We ran GGA-PBEsol on CrTiHfN$_{3}$ (I4mm) (+4.5% shear strain between [110] and [001]) and found that its ⟨d$_{NN}$⟩ is 2.038 Å, its shortest center-to-vertex distance in the N coordination polyhedron is 1.958 Å and its largest N–ligand distance in the first coordination shell is 2.294 Å.
When VW7N8 (P3m1) (+1.5% uniaxial strain along [0001], other dimensions held) is calculated with GGA-PBEsol, the ⟨d$_{NN}$⟩ is 2.144 Å, the shortest center-to-vertex distance in the W coordination polyhedron is 2.144 Å and the largest W–ligand distance in the first coordination shell is 2.223 Å.
We ran GGA-PBE on a sheet of InGa5Te5Se (+1.5% biaxial strain in its plane) and found that its ⟨d$_{NN}$⟩ is 2.611 Å, its vertical height h between the lowest and highest atoms is 5.376 Å, its shortest center-to-vertex distance in the Te coordination polyhedron is 2.694 Å and its largest Te–ligand distance in the first coordination shell is 2.866 Å.
When β-Y2Si2O7 (C2/m) (+3.38% shear strain between [010] and [100]) is calculated with GGA-PBE, the ⟨d$_{NN}$⟩ is 1.758 Å, the shortest center-to-vertex distance in the Y coordination polyhedron is 2.232 Å and the largest Y–ligand distance in the first coordination shell is 2.351 Å.
We ran GGA-PBEsol on KBiHf$_{2}$O$_{6}$ (Amm2) (+1.5% biaxial strain in the (100) plane, other dimensions held) and found that its ⟨d$_{NN}$⟩ is 2.138 Å, its shortest center-to-vertex distance in the Hf coordination polyhedron is 2.020 Å and its largest Hf–ligand distance in the first coordination shell is 2.184 Å.
We ran GGA-PBEsol on a 2D sheet of Hf$_{2}$TiS$_{6}$ (+1% biaxial strain in its plane) and found that its ⟨d$_{NN}$⟩ is 2.474 Å, its vertical height h between the lowest and highest atoms is 2.921 Å, its shortest center-to-vertex distance in the Ti coordination polyhedron is 2.428 Å and its largest Ti–ligand distance in the first coordination shell is 2.449 Å.
We ran GGA-PBE on Mg2TiB6 (C2/m) (on the lattice of Mg2MnB6) and found that its ⟨d$_{NN}$⟩ is 1.962 Å and its average distance from the Ti site to its 12 nearest neighbors is 2.405 Å.
We ran GGA-PBE on ordered W$_{0.5}$Mo$_{0.5}$N (P-3m1) (+2.25% shear strain between [0001] and [1-100]) and found that its ⟨d$_{NN}$⟩ is 2.165 Å, its shortest center-to-vertex distance in the W coordination polyhedron is 2.160 Å and its largest W–ligand distance in the first coordination shell is 2.194 Å.